First-principles data

| crystal | symmetry | theory | surface energy [J m⁻²] |
|---|---|---|---|
| (101) MoOsB2 surface | Imm2 | PBEsol | 3.02 |
| (201) KHf2S4 surface | P21/m | r2SCAN | 0.42 |